ZrSn<sub>2</sub>S<sub>4</sub>Se<sub>2</sub> in Cm, No. 8, (010) in-plane biaxial strain of +1.5% / PET-OMat-S+D3(BJ) (machine-learned potential) / volume: 24.1 A^3/atom
KAg2YCl6 in R-3 / LDA / formation enthalpy: -1.66 eV atom⁻¹
ordered Cd<sub>0.5</sub>Mg<sub>0.5</sub>S<sub>0.5</sub>Se<sub>0.5</sub> in R3m, No. 160, (0001) in-plane biaxial strain of -0.75% / PBEsol (remark: doubtful) / static relative permittivity: 8.5
Ba<sub>2</sub>MnTeO<sub>6</sub> in Fm-3m, No. 225, (001) biaxial strain, ε<sub>∥</sub> = +1.5%, ε<sub>⊥</sub> = 0 / r2SCAN (remark: not the ground state) / lowest zone-center optical phonon frequency (negative if imaginary): 102.5 cm⁻¹